Within r2SCAN meta-GGA, Na3LiTc2O6 (C2/m) is found to have a mean atomic volume of 10.7 Å³ per atom.
Within r2SCAN meta-GGA, AgZn3Ga12 (C2/m) is found to have an E_f of 0.12 eV/atom.
Within r2SCAN meta-GGA, MgCdS2 (C2/m) is found to have a ∂E_g/∂p of 5.5 meV/GPa, a computed slope of E_g versus the natural logarithm of volume of -0.44 eV, a computed direct-gap volume deformation potential a_V of -1.03 eV and a K of 80.5 GPa.
Within HSE06 hybrid DFT, ScMgIrSn (F-43m) is found to have a computed smallest valence-to-conduction band separation at the same k-point of 1.45 eV, a computed band gap including spin-orbit coupling of 1.07 eV and a computed min. direct gap (incl. SOC) of 1.40 eV.
Within r2SCAN meta-GGA, Sc2Pt2GeSi3 (Cm) is found to have an Im ε_inter at ħω = 3 eV of 17 and an Im ε_inter at ħω = 5 eV of 11.
Within r2SCAN meta-GGA, Y2NiIr4P3 (P-4m2) is found to have a number of 3p electrons per phosphorus atom in filled states of 3.5 and a band center ε_3p − E_F of occupied P states of -5.71 eV.
Within r2SCAN meta-GGA, ScHf2Co3 (P-3m1) is found to have a shortest Hf–Co bond length of 2.70 Å and a shortest Sc–Co bond length of 2.71 Å.
Within r2SCAN meta-GGA, Sr2Pd4Ga3Sb (P-4m2) is found to have a volume-specific absorption cross-section σ_abs/V of a small sphere in H₂O (400–700 nm) of 33 μm²/μm³ and a volume-specific absorption cross-section σ_abs/V of a small sphere in H₂O (700–1350 nm) of 4.0 μm²/μm³.
Within r2SCAN shifted to the HSE06 gap, TaSbO4 (Pc) is found to have a direct optical absorption onset E_onset at 1 μm⁻¹ of 3.71 eV, a computed energy difference ΔE (absorption onset minus band gap) of 0.20 eV, a direct optical absorption onset E_onset at 10 μm⁻¹ of 4.28 eV, a linear absorption coefficient (direct transitions, 589 nm) of 0.00 per μm and an ideal solar cell efficiency η (thickness L = 0.5 μm, direct absorption) of 0.5 %.
AuGeSb2 (I-42d) was studied in r2SCAN+rVV10, where its Au 5d PDOS at E_F (states/eV/Au atom) equals 0.20, its Ge 4s PDOS at E_F (states/eV/Ge atom) equals 0.028, its Ge 4p PDOS at E_F (states/eV/Ge atom) equals 0.17, its Sb 5s PDOS at E_F (states/eV/Sb atom) equals 0.032 and its Sb 5p PDOS at E_F (states/eV/Sb atom) equals 0.56.
V13Mo3 (Amm2) was studied in r2SCAN meta-GGA, where its R at λ = 450 nm equals 53 %, its R at λ = 550 nm equals 57 %, its R at λ = 633 nm equals 58 % and its R at λ = 650 nm equals 59 %.
Within r2SCAN+rVV10, RbK2Na3Br6 (C2/m) is found to have a computed bandgap of 4.87 eV.